Calculated properties

* Ni5Pt4 [I4/mmm, No. 139], (001) plane strained biaxially by +0.8%: DFT-PBEsol mean atomic volume 12.7 A^3/atom
* Hf3ZrO8 [I-42m], -1% biaxial strain in the (001) plane: DFT (r2SCAN) mean atomic volume 11.0 A^3/atom
* MoKCs2F6 [Fm-3m, No. 225]: r2SCAN+rVV10 mean atomic volume 19.0 A^3/atom
* VZr2HfS8 [C222, No. 21]: MS1 mean atomic volume 23.6 A^3/atom